compound	symmetry	theory	remark	surface energy σ [J m-2]
Ag₅InSn (101) surface	C2/c	r²SCAN	perhaps lowered by a distortion	0.75
AgBa (0001) surface	P6₃/mmc	r2SCAN+rVV10	-	0.29